When Mg_Mo defect at a depth of 0.1 Å in Mo/Si-terminated tetragonal MoSi2(110) is calculated with rev-vdW-DF2, the height of Mg above the clean surface's top atoms is 0.32 Å, the displacement of Mg from the lattice site is 0.42 Å, the distance from Mg to the nearest Si is 2.71 Å, the Bader charge of Mg is 1.43 e and the largest displacement of a host atom is 0.10 Å.